Crystal; Space group; Theory; Result
Bi2Ba4O; I4mm; r2SCAN+rVV10; "ab-plane hole mass 0.22 m₀; hole effective mass along the c axis 3.0 m₀"
CsLiN2H4; P6222; r2SCAN; "ab-plane hole mass 20 m₀; hole effective mass along the c axis 3.5 m₀"
Cs2H2As2O7; C2/c; r2SCAN; "effective mass of holes at an angle of 6° to [10−1] 4.0 m₀; m_h* along b 16 m₀; effective mass of holes at an angle of 15° to [101] 36 m₀"
tetragonal Tb2Ge2O7; -; r2SCAN; "ab-plane hole mass 9.0 m₀; hole effective mass along the c axis 18 m₀"
CsMnGa2(PO4)3·2H2O; C2/c; r2SCAN+U; "a-axis hole mass m_h,a 18 m₀; m_h* along b 32 m₀"
berthierite (FeSb2S4); Pnma; r2SCAN; "m_h* along b 18 m₀; hole effective mass along the c axis 19 m₀; a-axis hole mass m_h,a 29 m₀"
CuNa5F8; Cmmm; r2SCAN; "hole effective mass along the c axis 32 m₀; a-axis hole mass m_h,a 39 m₀"
SnZn2SiN4; Pmn21; r2SCAN; "a-axis hole mass m_h,a 0.49 m₀; hole effective mass along the c axis 3.0 m₀; m_h* along b 8.3 m₀"
Cu2MnGeTe4; I-42m; r2SCAN+rVV10; "ab-plane hole mass 0.70 m₀; hole effective mass along the c axis 0.55 m₀"
Rb2UTaS6; R-3m; r2SCAN+rVV10; "ab-plane hole mass 0.99 m₀; hole effective mass along the c axis 1.0 m₀"
tetragonal tungsten bronze Nb5Ba2NaO15; P4bm; r2SCAN; "ab-plane hole mass 9.8 m₀; hole effective mass along the c axis 1.1 m₀"
Cs2SeS2; Cmc21; r2SCAN+rVV10; "hole effective mass along the c axis 3.0 m₀; m_h* along b 6.1 m₀; a-axis hole mass m_h,a 7.9 m₀"